DFT results

Q: What does MS1 give for tetragonal Al1 Na1 Se4 Sn1 (I-4)?
A: The formation energy from the elements is -0.81 eV per atom.

Task: estimate the DFT-PBEsol result for InGa4Al3N8 (R3m).
Answer: formation energy from the elements -0.79 eV per atom

Task: estimate the BLYP result for VTaCN (P-6m2).
Answer: formation energy from the elements -0.80 eV per atom

Task: estimate the PET-OMAD-S (machine-learned potential) result for hexagonal Ca2 Ga1 Si1 Zn2 (P-6m2).
Answer: formation energy from the elements -0.42 eV per atom

Task: estimate the DFT (r2SCAN) result for trigonal S1 Se3 Sn1 Zn3 (P3m1).
Answer: formation energy from the elements -0.67 eV per atom

Task: estimate the DFT (r2SCAN) result for Ga4Al2AsSb5 (P3m1).
Answer: formation energy from the elements -0.26 eV per atom

Q: What does WC give for tetragonal Au1 Cu1 In4 (P4/mmm)?
A: The formation energy from the elements is -0.07 eV per atom.

Task: estimate the hybrid DFT (HSE06) result for orthorhombic Al6 Nb1 Zr1 (Cmmm) (remark: doubtful: it includes the strain energy of another functional's geometry).
Answer: formation energy from the elements -0.51 eV per atom

Q: What does r2SCAN+SOC give for RuPtAl2 (Pmmm)?
A: The formation energy from the elements is -0.96 eV per atom.

Task: estimate the DFT (r2SCAN) result for HgBe3Se3Te (P3m1).
Answer: formation energy from the elements -0.55 eV per atom

Task: estimate the DFT (r2SCAN) result for monoclinic Ba1 Ga4 In4 Sr3 (Pm).
Answer: formation energy from the elements -0.56 eV per atom

Q: What does r2SCAN+SOC give for hexagonal B1 Nb2 P1 (P6_3/mmc)?
A: The formation energy from the elements is -0.94 eV per atom.